Simulation summary

[PBEsol] Sc3NiAl3Si2 (P-62m), (10-10) surface, 11.3 Å film: calculated bandgap energy = 0.00 eV
[HSE06] Ir2CuO6 (P42/mnm), (1 0 0) face, 8.9 Å thick film: calculated bandgap energy = 0.00 eV